Computed values

optB88-vdW+U gives Gd3Cu2AgO6 [C2/m] a net magnetization of 1.75 μ_B/atom.